DFT results

## pair of neutral Sc and Tl atoms in vacuum, state: lowest found, energy reference: free atoms
scalar-relativistic LDA results
remark: not checked against measurements
pair potential V(r) at r = 0.7 Å: 739.6 eV
pair potential V(r) at r = 0.8 Å: 442.4 eV
pair potential V(r) at r = 0.9 Å: 276.1 eV

## amorphous oxide of In and Ga in the atomic ratio 3:1, O atom (bonded to 4 In; 2.82 Å from the defect) at interstitial H (charge +1; as a hydroxyl; nearest metals In at 2.7 Å, In at 2.8 Å, In at 2.8 Å, Ga at 3.0 Å and In at 3.2 Å)
LAK on r2SCAN geometries results
remark: such values missed their lab check; a learned potential made the glass; includes a lasting rearrangement of the glass
¹⁷O quadrupole coupling constant (C_Q): 2.03 MHz

## Sc- and Nb-codoped o-ZrO$_{2}$ (Pca2₁), Sc at 3.12% and Nb at 3.12% of the cation sublattice, σ = 0, Zr$_{30}$ScNbO$_{64}$ SQS (one configuration), monodomain, direction 1 = longest axis, direction 3 = +P defined from the fluorite structure
LDA results
remark: not checked against measurements
elastic modulus C44: 86 GPa
elastic modulus C55: 93 GPa
elastic modulus C66: 130 GPa

## pair of neutral Br and Sn atoms in vacuum, lowest-energy state found, zero impact parameter, as a function of c.m. collision energy
scalar-relativistic ωB97M-V results
remark: not checked against measurements
closest-approach distance at 1 eV: 1.919 Å
closest-approach distance at 3 eV: 1.845 Å
closest-approach distance at 10 eV: 1.680 Å
closest-approach distance at 30 eV: 1.457 Å
closest-approach distance at 100 eV: 1.166 Å
closest-approach distance at 300 eV: 0.918 Å

## gas-phase ion-pair dissociation e⁻ + PF$_{2}$Br → PF$_{2}$⁺ + Br⁻ + e⁻
CCSD(T)//ωB97X-D3(BJ) results
remark: not checked against measurements
thermodynamic threshold energy at 0 K: 8.49 eV

## ($\bar{1}$11) facet of monoclinic HfO$_{2}$ hydroxylated to 2.3 terminal and 2.3 bridging OH sites per nm², band of the bend of OH bonded to two Hf (the 3rd highest in wavenumber of 4 such; one mode per cell) at the reacting site after the step O-H* + SiMe3(NMe2) → O-SiMe3* + HNMe2, cell area 1.3 nm²
GGA-PBEsol results
remark: not checked against measurements; the product may have lower forms
IR intensity per cell from the dynamic dipole normal to the surface: 3.5 km/mol

## m-phase ZrO$_{2}$ (P21/c) with a titanium content of 12.5% of all cations, polar-phase (001) in-plane lattice, ε$_{∥}$ = -2%, this phase in its lowest-energy epitaxial orientation, single quasirandom Zr$_{28}$Ti$_{4}$O$_{64}$ supercell
LDA results
remark: not checked against measurements
short lattice constant of the pseudocubic cell: 4.872 Å
length of the middle pseudocubic axis: 5.082 Å
maximum pseudocubic lattice parameter: 5.282 Å

## clean RuAl(110) slab, surface Ru atom (bonded to 6 Al and 4 Ru, and to Cl and W of the adsorbate; 0.2 Å above the adsorbate-free surface's top heavy atom; one of 2 alike) beside reacted WOCl4 (split into Cl3OW (on Al and Ru) and Cl (on Al and Ru)), surface coverage 1.00 nm⁻²
RPBE ΔSCF on r2SCAN+rVV10 geometries results
remark: its lab check passed, but had no case like this; other products may be lower
ΔE$_{B}$(Ru 3d5/2) relative to the substrate line: 0.48 eV

## pair of neutral Se and Pd atoms in vacuum, state: lowest found, energy reference: free atoms
scalar-relativistic CCSD(T) results
remark: not checked against measurements
pair potential V(r) at r = 1 Å: 174.6 eV
pair potential V(r) at r = 1.1 Å: 106.8 eV
pair potential V(r) at r = 1.2 Å: 65.38 eV
pair potential V(r) at r = 1.3 Å: 39.73 eV
pair potential V(r) at r = 1.4 Å: 23.71 eV
pair potential V(r) at r = 1.5 Å: 13.57 eV

## a-InGaZnO (In:Ga:Zn = 1:1:2), Ga atom (bonded to 4 O; 3.72 Å from the defect) at an O vacancy holding one H (charge -1; as H on metal; the missing O was bonded to 1 In, 1 Ga and 2 Zn; nearest metals Zn at 1.9 Å, Zn at 1.9 Å, In at 2.5 Å, Ga at 2.9 Å and In at 3.4 Å)
r²SCAN results
remark: such values missed their lab check; a learned potential made the glass; it may ionize in a larger cell; metals trap two of the electrons, and in HSE06 such forms are almost never as stable as charge +1; includes a lasting rearrangement of the glass
C_Q (e²qQ/h) of ⁷¹Ga: -16.6 MHz
EFG tensor asymmetry: 0.67

## non-polar orthorhombic (Pbcn) Hf0.5Zr0.5O2 with Pb on 3.12% of the cation sites and compensating vacancies on 1.56% of the O sites, stress-free, one quasi-random Zr16Hf15PbO63 cell
GGA-PBEsol results
remark: not checked against measurements
short lattice constant of the pseudocubic cell: 4.964 Å
length of the middle pseudocubic axis: 5.201 Å
maximum pseudocubic lattice parameter: 5.673 Å

## reaction cyclo[CH2CH2CH2CHCHCH]* → chd* + H* on Ru/Si-terminated CsCl-type RuSi(110), chd: 1,3-cyclohexadiene
harmonic transition-state theory on r2SCAN+rVV10//rev-vdW-DF2 results
remark: the same calculation in rev-vdW-DF2 missed its lab check on barriers
200 °C forward rate constant, log10(k/s⁻¹): 6.6
300 °C forward rate constant, log10(k/s⁻¹): 7.7
400 °C forward rate constant, log10(k/s⁻¹): 8.5
log10 of the reverse rate constant in s⁻¹ at 300 °C, per site at unit coverages: 5.9

## interstitial H in amorphous Ga-Zn oxide (Ga:Zn = 2:1), 168-atom sample no. 8, Fermi level at the conduction band minimum, against ½H2
DD-PBE0 results
remark: a learned potential made the glass; not checked against measurements
formation energy at the most stable site in charge state +1: 0.32 eV
formation energy at the most stable site in charge state -1 (hydride only at charge -1): -0.54 eV

## HCN* → CN* + H* on the Si-terminated NiSi$_{2}$(111) surface
harmonic transition-state theory on RPBE//rev-vdW-DF2 results
200 °C forward rate constant, log10(k/s⁻¹): 6.8
300 °C forward rate constant, log10(k/s⁻¹): 8.0
400 °C forward rate constant, log10(k/s⁻¹): 8.9
log10 of the reverse rate constant in s⁻¹ at 300 °C, per site at unit coverages: 3.5
log10 of the reactive sticking coefficient at 300 °C: -6.2

## the reaction TiCpNCl2* → TiCpCl2* + N* on N/Ti-terminated TiN(100)
rev-vdW-DF2 results
remark: this method missed its lab check; DFT didn't follow the whole path
E$_{a}$ from the adsorbed reactant: 1.89 eV

## buckled-dimer Si$_{0.5}$Ge$_{0.5}$(100)p(2×2) surface without adsorbates, Mo atom (in ClMoO2; bonded to 2 O and Cl, and to Ge of the surface) of reacted MoO2Cl2 (split into ClMoO2 (on Ge and Si) and Cl (on Si)), surface coverage 0.82 nm⁻²
PBEsol ΔSCF on r2SCAN+rVV10 geometries results
remark: its lab check passed, but had no case like this; one random arrangement of the alloy; its calibration, in a metal, may not carry over; other products may be lower; less sure, as electrons probably drifted into a level that the hole pulls down; less sure for a transition metal in a compound
Mo 3d5/2 binding energy (referenced to the vacuum level of the adsorbate-free surface, calibrated to one measured line): 234.75 eV

## amorphous SiO2 with one OH group to six Si (modelled as Si36O75H6), reaction Si-OH + HF → Si-F + H2O of one molecule with one Si-OH bond, at one 1.62 Å bond picked for a low transition state, with the attacked Si bonded to 4 O, and the leaving O to 1 H and 1 Si at an angle of 118° to the bond
r2SCAN+rVV10 results
remark: barely checked against measurements; the glass is a bond-switching model; probably about 0.2 eV too low, to judge by coupled cluster on molecules; the highest of 2 saddles
barrier height ΔE‡ relative to the infinitely separated molecule and glass: 0.30 eV
barrier height from the molecule's lowest-energy configuration adjacent to the bond: 0.93 eV

## clean GaN(0001) with N adatoms, strained by +1.5% in its plane, reaction 2 N (adatoms) → N2(g) (desorption of a group V dimer) at two adatoms in neighbouring hollows (bare N and bare N), not counting the cost of moving one adatom there from the 2×2 pattern, 1.08 nm² cell
RPBE//r2SCAN+rVV10 results
remark: not checked against measurements
reaction energy with products at infinite separation: -0.86 eV

## diamond cubic silicon [Fd$\bar{3}$m], tin–vacancy pair, +1 charge state, S = 1/2, approximate C2h symmetry
r2SCAN on HSE06 geometries results
remark: sensitive to the k-mesh
net unpaired spin on all silicon atoms combined: 1.02 electrons
net unpaired spin on all tin atoms combined: -0.02 electrons

## second intermediate in the aqueous cleavage of the Si-O bond of SiF2-O in the ring SiF2O(SiH2O)2 (a cluster model of strained SiO2) by HF2⁻, 3 further explicit waters, etchant at 1 mol/L, associative path; at this point: adduct
B3LYP-D4/C-PCM results
distance between the central Si and the leaving O: 1.767 Å

## a-InGaZnO (In:Ga:Zn = 4:1:1), O atom (bonded to 3 In and 1 Zn; 2.64 Å from the defect) at interstitial H (charge -1; as H on metal; nearest metals Zn at 1.7 Å, In at 2.3 Å, In at 2.4 Å, In at 2.5 Å and In at 3.0 Å)
LAK on r2SCAN geometries results
remark: such values missed their lab check; a learned potential made the glass; usually not the lowest form at this charge; includes a lasting rearrangement of the glass
¹⁷O quadrupole coupling constant (C_Q): 3.24 MHz

## polar orthorhombic (Pca21) HfO2 with In on 12.5% of the cation sites and Ta on 12.5% of the cation sites, stress-free, one quasi-random Hf24In4Ta4O64 cell, uniform polarization reversal through the tetragonal structure
GGA-PBEsol results
remark: not checked against measurements; the tetragonal structure is no minimum here, so the path may pass by others
ferroelectric switching energy barrier: 70.7 meV per formula unit
total energy change on polarization reversal with the dopant configuration frozen: 0.2 meV per formula unit
ferroelectric polarization P$_{s}$ along c, half of the total reversal 2P_s: 53.3 μC/cm²

## amorphous InGaZnO4, Ga atom (bonded to 4 O; 3.75 Å from the defect) at an O vacancy (charge +2; the missing O was bonded to 1 In and 3 Zn; nearest metals Zn at 2.2 Å, In at 2.2 Å, Zn at 2.4 Å, Zn at 2.5 Å and Zn at 3.3 Å)
HSE06 on r2SCAN geometries results
remark: such values missed their lab check; a learned potential made the glass
C_Q (e²qQ/h) of ⁷¹Ga: -7.8 MHz

## In3AlAs4 [P-43m], Zr on In's site, an ordered alloy
HSE06 + a hydrogenic model with r2SCAN's band mass results
remark: spin-orbit coupling matters here, and is left out; less sure for a partly filled d or f shell; this method missed its lab check
ε(+/0) − E$_{v}$: 1.04 eV
E$_{c}$ − ε(+/0): 0.00 eV